DFT results

Formula; Case; Functional; Remark; Post-adsorption work function φ [eV]
bare Rh(111) surface; intact adsorbed Co(CO)3(NO), surface coverage 1.01 nm⁻²; r2SCAN on r2SCAN+rVV10 geometries; at best metastable, as a reacted form is lower; 5.42